Simulation summary

- gas-phase reaction Ta(OtBu)5 → Ta(OH)(OtBu)4 + Me2C=CH2: ωB97M(2)//ωB97M-V (remark: not checked against measurements) one-step enthalpy of the transition state relative to the reactants at 298 K 200.3 kJ/mol
- a W vacancy in a stack of orthorhombic Hf0.5Zr0.5O2 between W(001) electrodes, in the electrode's outer plane at interface 1, at a site bonded to 2 Hf + 8 W, 7.5×10¹³ per cm²: DFT (r2SCAN) (remark: one site in one model; the defect moves or rebonds away from this site; not checked against measurements) formation energy at the electrode's Fermi level (against bcc W) 0.78 eV
- elemental gallium in Cmcm, monocrystalline with (100) top facet, current flow along [001], zero surface specularity: r²SCAN + a Boltzmann size-effect model (remark: not checked against measurements; the lattice has imaginary phonons at 295 K in one or more functionals) 295 K resistivity of a square nanowire, 5 nm × 5 nm cross-section 19.2 μΩ-cm, 295 K resistivity of a square nanowire, 10 nm × 10 nm cross-section 13.3 μΩ-cm, 295 K resistivity of a square nanowire, 20 nm × 20 nm cross-section 10.3 μΩ-cm
- dimerized Si0.5Ge0.5(100)-2×1 with one H adsorbed at each end of every dimer, reaction Si-H* + ZrCl4 → Si-ZrCl3* + HCl (ligand exchange on a hydrogen-ended surface), 1.22 nm² surface cell: transition-state theory on r²SCAN+rVV10 (remark: not checked against measurements; one random arrangement of the alloy; the products lie above the transition state) log k (base 10, s⁻¹) referenced to the adsorbed state, T = 300 °C -0.7, log k (base 10, s⁻¹) referenced to the adsorbed state, T = 400 °C 1.4
- reaction Mo(acac)* → Mo* + acac* on Mo(110), acac: acetylacetonate: harmonic transition-state theory on r²SCAN+rVV10//rev-vdW-DF2 (remark: the same calculation in rev-vdW-DF2 missed its lab check on barriers; the barrier may be far too high, as the path may not begin at the reactant's lowest pose) lg(k_fwd/s⁻¹) at 200 °C 6.3, lg(k_fwd/s⁻¹) at 300 °C 7.4, lg(k_fwd/s⁻¹) at 400 °C 8.1, log10 of the reverse rate constant in s⁻¹ at 300 °C, per site at unit coverages 5.7
- amorphous In-Ga-Zn-O (In:Ga:Zn = 2:1:1), O atom (of a hydroxyl; neighbours In at 2.24 Å (which has 5 O), In at 2.29 Å (6 O), In at 2.31 Å (5 O); H at 0.986 Å; 0.99 Å from the defect) at an O vacancy holding two H (charge +2; as one H on metal and a hydroxyl; the missing O was bonded to 1 In, 1 Ga and 1 Zn; nearest metals Ga at 1.8 Å, Zn at 2.1 Å, In at 2.1 Å, Ga at 3.0 Å and Zn at 3.6 Å): HSE06 on r²SCAN geometries (remark: such values missed their lab check; a learned potential made the glass; includes a lasting rearrangement of the glass) NQCC C_Q for ¹⁷O -4.64 MHz, EFG asymmetry parameter η 0.57
- third transition state in the aqueous cleavage of the Si-Ge bond of SiH2(GeH3)-GeH3 (a cluster model of SiGe) by F⁻ with NH4⁺, 3 further explicit waters, etchant at 1 mol/L, its parts already together, direct path with no adduct; at this point: H transfer: ωB97M-V/SMD//B3LYP-D4 intrinsic atomic orbital (IAO) charge on the Si center 0.91 e, IAO partial charge of the leaving germanium atom -0.16 e
- the aqueous cleavage of the Si-O bond of Si(OH)3-OSi(OH)3 (a cluster model of SiO2) by water (helped by ethylenediamine), 3 further explicit waters, etchant at 1 mol/L, an alternative to the lowest path found, associative path: PBE0-D3(BJ)/SMD//B3LYP-D4 (remark: this method missed its lab check) Δ‡G at 25 °C (greatest increase from the reactants or any preceding local minimum) 53.5 kJ/mol
- amorphous SiO2 with 4.1×10¹⁴ OH/cm², reaction Mo(cht)(CO)3 → Mo(cht)(CO)2* + CO (Mo(cht)(CO)3 = tricarbonyl(cycloheptatriene)molybdenum) at a full inhibitor layer of bis(dimethylamino)dimethylsilane (bound by SiMe2(NMe2)2 + H* → SiC4H12N* + C2H7N; 2.1 per nm²), less one molecule per cell,, 10 Pa gas pressure, 1.45 nm² cell: transition-state theory on ωB97M-V//r²SCAN+rVV10 (remark: not checked against measurements; a lower path may exist; an unconfirmed saddle; one patch of a glass that a learned potential made; the reference layer relaxed to a lower form; the separated products may be too high; the slab has a lower form; with estimated vibrations) log₁₀ of the net reaction rate per surface site (s⁻¹) at 150 °C, side reactions ignored -9.8, log₁₀ of the net reaction rate per surface site (s⁻¹) at 250 °C, side reactions ignored -8.0, log₁₀ of the net reaction rate per surface site (s⁻¹) at 350 °C, side reactions ignored -6.8
- amorphous InGaZnO4 with a low mass density of 4.75 g cm⁻³, Zn atom (bonded to 3 O at 1.80 to 2.14 Å), melt-quench model no. 7, without defects: LAK on r²SCAN geometries (remark: such values missed their lab check; a learned potential made the glass) ⁶⁷Zn C_Q -50.9 MHz
- metallic rhodium in Fm-3m, interstitial rhodium (Rh_{i}), non-split, open-site interstitial, lowest E_f of those found: r²SCAN + dilute-defect thermodynamics with r²SCAN vibrations (remark: not checked against measurements) log10 of the equilibrium defect concentration per lattice site at 400 °C -39.7
- fluorine-passivated wurtzite ZnO(10-10) with 11.9 fluorine atoms per nm², reaction ZnCl* + F* + HCl(g) → ZnCl2* + HF(g) at a top Zn atom (originally bonded to 4 F and 1 O), 1.34 nm² surface cell: ωB97M-V//r²SCAN+rVV10 (remark: not checked against measurements; a state may be metastable; the surface is metastable, as it has a lower form) ΔE of ligand uptake -0.44 eV
- cubic yttrium(III) oxide in Ia-3, zinc atom occupying an yttrium lattice site (Zn_{Y}), substitutional on Wyckoff letter d (multiplicity 24), surrounded by 6 oxygen atoms averaging 2.28 Å away: DD-RSH-CAM (remark: the carriers may be the host's own; a charge may not be stable; a further charge may be stable; this method missed its lab check) lowest stable charge state q -3 e
- clean RuO2(110), surface Ru atom (bonded to 5 O; 1.4 Å below the surface's top heavy atom; one of 6 alike): r²SCAN on r²SCAN+rVV10 geometries ground-state partial charge on Ru from Bader analysis 1.58 e, atoms-in-molecules (AIM) charge on Ru with the core vacancy present and its charge counted 1.18 e
- elemental silicon-I, sodium-platinum pair (Na_{i}–Pt_{Si}), overall spin moment 1 μB when the defect charge is +2, 0 μB when it is +1: DD-r²SCAN (remark: the spin is unsure; the pair isn't bound at some charges; the carrier changes its orbital on the way; such barriers missed their lab check, and real ones can be far lower) classical hole capture barrier at charge +1 from the configuration coordinate diagram 0.02 eV, Marcus barrier for hole capture in charge state +1 0.02 eV
- Mo3Al(210) slab in Pm-3n, outer planes as cut: Al/Mo/AlMo4/Mo at depths of 0.0/0.6/1.1/1.7 Å: rev-vdW-DF2 (remark: not checked against measurements) work function Φ 4.5 eV
- rocksalt Al0.83Sc0.17N with O on 6.25% of the anion sites and compensating vacancies on 2.08% of the cation sites, fully relaxed Al39Sc8N45O3 supercell, one special quasi-random structure: DFT (LDA) (remark: not checked against measurements) lattice parameter a 4.094 Å
- WF6 on bare θ-phase TaN(0001) terminating in Ta, coverage 1.12 per nm², reacted: split into WF4 (on Ta) and 2 × F (on Ta), 2 W-F bonds opened: vdW-DF2 (remark: the same calculation in r2SCAN+rVV10 missed its lab check; the surface is metastable, as it has a lower form; other products may be lower) reaction energy for chemisorption from the gas, with reaction at the surface (negative = exothermic) -5.69 eV
- wurtzite GaN in P63mc, F on N's site, charge +1, spin 1/2, about Cs symmetry, nucleus: Ga with 3 N at 1.90 to 1.91 Å and 1 F at 2.07 Å, 3.44 Å from the atom with the most spin, mean of 2 alike: PBEsol on HSE06 geometries (remark: this charge is never the stable one; the isotropic part lacks core polarization) gallium-69 contact hyperfine constant 88.6 MHz, ⁶⁹Ga anisotropic hyperfine parameter b (A∥ = a + 2b) 9.76 MHz
- pristine iridium (111) substrate, Xe atom (bonded to Ir of the surface) of reacted XeF2 (split into Xe (on Ir) and 2 × F (on Ir)), adsorbed at a surface density of 0.98 × 10¹⁴ per cm²: r²SCAN+rVV10 (remark: other products may be lower) bond length between adsorbate Xe and surface Ir 3.01 Å, height above the topmost non-hydrogen atom of the adsorbate-free surface 3.0 Å
- the aqueous cleavage of the Si-B bond of SiH2(OH)-BH3⁻ (a cluster model of boron-doped silicon) by F⁻, 3 further explicit waters, etchant at 1 mol/L, direct path with no adduct: ωB97M-V/C-PCM//B3LYP-D4 (remark: this method missed its lab check; the change with temperature is unreliable; continuum solvation is poor at so high a charge) decadic logarithm of the Eyring–Polanyi rate per bond in s⁻¹ at 80 °C with etchant at 1 mol dm⁻³ -12.4
- CH2NCC* on Ni/Si-terminated NiSi(111): optB88-vdW//rev-vdW-DF2 (remark: the same calculation in rev-vdW-DF2 missed its lab check) formation energy relative to CH4(g), NH3(g) and H2(g) 4.50 eV
- amorphous In-Ga oxide (In:Ga = 2:1), In atom (bonded to 6 O; 2.78 Å from the defect) at interstitial H (charge -1; as a hydroxyl; nearest metals In at 2.4 Å, In at 2.6 Å, In at 2.7 Å, In at 2.8 Å and Ga at 3.1 Å): DFT (r2SCAN) (remark: such values missed their lab check, which had only other elements; a learned potential made the glass; metals trap two of the electrons, and in HSE06 such forms are almost never as stable as charge +1) ¹¹⁵In NQCC (C_Q) 229 MHz, EFG asymmetry parameter η 0.41
- clean GaAs(111)B-2×2, reaction PH3(g) → PH2* + H* (dissociative adsorption) at two atoms of one trimer (bare As and bare As), 1.66 nm² cell: transition-state theory on HSE06-D3(BJ)//r²SCAN+rVV10 (remark: r2SCAN+rVV10 missed its lab check on barriers) log10 of the gas-surface reaction rate in s⁻¹ per free site at a reactant gas pressure of 1 Torr and 400 °C -6.6, log10 of the gas-surface reaction rate in s⁻¹ per free site at a reactant gas pressure of 1 Torr and 550 °C -4.8, log10 of the gas-surface reaction rate in s⁻¹ per free site at a reactant gas pressure of 1 Torr and 700 °C -3.5, log k (base 10, s⁻¹) referenced to the adsorbed state, T = 400 °C 0.3, log k (base 10, s⁻¹) referenced to the adsorbed state, T = 550 °C 2.5, log k (base 10, s⁻¹) referenced to the adsorbed state, T = 700 °C 4.0